Within DFT-r2SCAN, a (110) film of Ga<sub>2</sub>Cs<sub>2</sub>As<sub>2</sub>O (≈8-Å-thick layer, indices in the ordered crystal's lattice basis) is found to have an ionization potential (IP) of 3.1 eV.

kermesite (Sb<sub>2</sub>OS<sub>2</sub>) was studied in BLYP+D3 (remark: doubtful: it includes the strain energy of another functional's geometry), where its E<sub>f</sub> equals -0.6 eV per atom.

Within DFT-PBEsol, Sn2GeSi3N8 in Cc is found to have a conduction-band effective mass of 0.36 m_0.

Ga<sub>2</sub>Ti<sub>2</sub>Y in I4/mmm was studied in HISS, where its calculated band gap equals 0.0 eV.

Au<sub>2</sub>Sr<sub>4</sub>N(100) in I4/mmm (film 12.6 angstroms in thickness) was studied in DFT-r2SCAN, where its D(E) averaged from about 0.2 eV below to about 0.2 eV above E<sub>F</sub> equals 0.499 states/eV per atom.

Cu<sub>3</sub>Ni<sub>2</sub>Mg(0001) in R-3m (film 18.8 angstroms in thickness) was studied in HSEsol (remark: doubtful: it includes the strain energy of another functional's geometry), where its surface energy per unit area equals 1.3 J/m2.

A sheet of BiSbTe<sub>3</sub> in R3m (2 layers thick) was studied in r2SCAN+D4 (remark: doubtful), where its ionization potential (IP) equals 5.0 eV.

Within PET-OMat-S (machine-learned potential), HfZr4C5 in I4/mmm is found to have a bulk elastic modulus of 222 GPa.

Within PET-OMAD-S (machine-learned potential), Cu<sub>3</sub>Ag<sub>7</sub>(110) in P4/mmm (film 8.1 angstroms in thickness) is found to have a surface energy per unit area of 1.3 J/m2.

The (001) surface of HfCrSi in Pnma (11.7 Å film) was studied in DFT-HSE06 (remark: doubtful: it includes the strain energy of another functional's geometry), where its surface energy per unit area equals 2.9 J/m2.

Substitutional sulfur on the arsenic site in AlIn<sub>2</sub>As<sub>2</sub>Sb in I-4m2 (1-in-10 replacement) was studied in SG4 (remark: doubtful), where its substitution energy equals -0.2 eV.

Within PBEsol+D3, a sheet of BiSbTe2Se (remark: doubtful: it includes the strain energy of another functional's geometry) is found to have an enthalpy of mixing from the two-dimensional end members BiSbTe<sub>3</sub> and BiSbSe<sub>3</sub> of the same structure type of 20.92 meV/atom.

ThCs<sub>2</sub>H<sub>2</sub>S<sub>4</sub>(110) in P-1 (film 9.8 angstroms in thickness) was studied in DFT-r2SCAN, where its surface energy per unit area equals 0.4 J/m2.

Within vdW-DF-cx, La2Cu3Si in P63/mmc is found to have a calculated band gap of 0.0 eV.

A neutral missing hafnium atom (next to 2 C and 4 N) in Nb<sub>2</sub>Hf<sub>2</sub>CN<sub>3</sub> in P4/mmm (32 atoms/cell) was studied in DFT-PBEsol, where its D(E) averaged from about 0.4 eV below to about 0.4 eV above E<sub>F</sub> equals 0.322 states/eV per atom.

Within PET-MAD-S 1.6 (machine-learned potential), PtY<sub>2</sub>Te in R-3m is found to have a second-order elastic constant C<sub>44</sub> of 30.40 GPa, a Poisson's ratio (Voigt–Reuss–Hill average) of 0.324, a longitudinal acoustic velocity (polycrystalline average) of 3.593 km s⁻¹, a transverse acoustic velocity v<sub>T</sub> in polycrystalline form of 1.833 km s⁻¹ and a Debye temperature (elastic) of 202.8 K.

Within DFT-r2SCAN, Al<sub>2</sub>Co<sub>3</sub>Nb in P4/mmm is found to have a unit cell dimension a of 2.782 Å, a c-axis lattice parameter of 9.401 Å, a mass density of 7.387 g/cm^3, a mean nearest-neighbor separation of 2.475 Å and a smallest interatomic separation of 2.431 Å.

CeSI in Pbca was studied in DFT-PBEsol, where its magnetic moment equals 0.3 μB per atom.

Within DFT-PBEsol, substitutional scandium on the titanium site (site 2 of 2) in ordered Zr<sub>0.4</sub>Ti<sub>0.6</sub>C in Immm (1-in-15 replacement) is found to have a D(E) averaged from about 0.4 eV below to about 0.4 eV above E<sub>F</sub> of 0.171 states/eV per atom.

A neutral missing iron atom (site 1 of 3) in Ga<sub>3</sub>Fe<sub>3</sub>Mn<sub>2</sub> in Pmmm (32 atoms/cell) was studied in PBEsol+DMFT, where its largest long-lived d-shell local moment in the paramagnetic state equals 2.963 Bohr magnetons and its max. instantaneous d moment equals 3.258 Bohr magnetons.

Within LDA+SOC, RuWTi<sub>2</sub> in P4/mmm is found to have a D(E) averaged from about 0.4 eV below to about 0.4 eV above E<sub>F</sub> of 0.782 states/eV per atom.

Within AM05, substitutional arsenic on the phosphorus site (site 4 of 4) in GaIn<sub>2</sub>BP<sub>4</sub> in Pm (1-in-16 replacement) (remark: doubtful: it includes the strain energy of another functional's geometry) is found to have a substitution energy of -0.2 eV.

Se substituting for Cl in Ag2ClF2 in Fddd (1 in 6) was studied in DFT-PBEsol, where its substitution energy equals 0.9 eV.

A neutral Nb vacancy (site 4 of 4) in Nb2WAlC2 in P3m1 (48-atom cell, from the pure elements) was studied in vdW-DF-C09 (remark: doubtful: it includes the strain energy of another functional's geometry), where its defect formation energy equals 4.8 eV.

Substitutional rhodium on the strontium site (17-fold site) in β-Sr<sub>2</sub>SiO<sub>4</sub> (1-in-8 replacement) was studied in PBE0, where its calculated maximum bandgap in the neighbourhood of the Fermi energy equals 3.478 eV, its calculated HOMO-LUMO gap equals 3.478 eV, its M<sub>tot</sub> per cell equals 3 Bohr magnetons and its max. atomic spin moment m<sub>s</sub> equals 2.392 Bohr magnetons.

Cu<sub>3</sub>Au<sub>2</sub>(0001) in R-3m (film 14.3 angstroms in thickness) was studied in HSE12, where its E<sub>vac</sub> − E<sub>F</sub> equals 4.4 eV.

Substitutional potassium on the strontium site in SrB<sub>6</sub> in Pm-3m (1-in-8 replacement) was studied in PET-OMat-S (machine-learned potential), where its substitution energy equals 2.5 eV.

A neutral missing aluminum atom in AlRu<sub>4</sub>Ti<sub>5</sub> in P4/mmm (40-site supercell, all Δμ = 0 relative to the elemental phases) was studied in SG4 (remark: doubtful: it includes the strain energy of another functional's geometry), where its defect formation energy equals 2.0 eV.

Within PBEsol+DMFT, substitutional iridium on the cobalt site in CoTi in Pm-3m (1-in-16 replacement) is found to have a largest long-lived d-shell local moment in the paramagnetic state of 0.512 Bohr magnetons and a max. instantaneous d moment of 1.625 Bohr magnetons.

Within DFT-PBEsol, Ru<sub>2</sub>ScBa<sub>3</sub>O<sub>9</sub> in P-3m1 is found to have a unit cell dimension a of 5.671 Å and a c-axis lattice parameter of 6.950 Å.

Within r2SCAN+SOC, Pd<sub>7</sub>Pt<sub>2</sub>(10-10) in P-62m (film 6.6 angstroms in thickness) is found to have a D(E) averaged from about 0.2 eV below to about 0.2 eV above E<sub>F</sub> of 1.932 states/eV per atom.

Within MS0, a neutral rhodium-on-aluminum antisite (8-fold site) in Al<sub>3</sub>Rh in P4<sub>2</sub>/mnm (32 atoms/cell) is found to have a D(E) averaged from about 0.4 eV below to about 0.4 eV above E<sub>F</sub> of 0.228 states/eV per atom.